HSE06@PBE predicts that a sheet of Sn2S3Se (Cm) (2 layers) (remark: doubtful) has an electron affinity (EA) of 5.23 eV.
DFT (PBE) gives Fe2TeSO8F2 (C2) a calculated maximum gap around the Fermi energy of 1.221 eV and a calculated highest occupied to lowest unoccupied eigenvalue gap of 1.221 eV.